Computed values

orthorhombic Pb₂Si₂Ge₃C (Fmm2), same cell size and shape as Sn₂Si₂Ge₃C | WC | density of states at the Fermi level: 0.140 states/eV per atom
trigonal In₂CO (P3m1) | DFT-PBE | density of states at the Fermi level: 0.193 states/eV per atom | mean Fermi velocity: 4.329 10⁵ m/s
WC-type NbN (P-6m2), on the lattice of WN | SCAN | density of states at the Fermi level: 0.082 states/eV per atom
trigonal PbSiGe₂ (P3m1), +1.5% isotropic strain within the (0001) plane | DFT-r2SCAN | density of states at the Fermi level: 0.194 states/eV per atom
Ni2AgSn (Fm-3m), on the lattice of Ni2PdSn | WC | density of states at the Fermi level: 0.548 states/eV per atom | mean Fermi velocity: 6.353 10⁵ m/s
rhombohedral ReSeTe (R3m) | r²SCAN+rVV10 | density of states at the Fermi level: 0.791 states/eV per atom | mean Fermi velocity: 3.431 10⁵ m/s
monoclinic Sb₂Ga₂N₃As (Cm) | DFT-PBE | density of states at the Fermi level: 0.010 states/eV per atom
rock-salt titanium nitride, uniaxial strain ε = -2% along [001] | DFT (LDA) | density of states at the Fermi level: 0.378 states/eV per atom | mean Fermi velocity: 7.659 10⁵ m/s | energy relative to the unstrained cell: 8.093 meV/atom | uniaxial stress, positive in tension: -14.65 GPa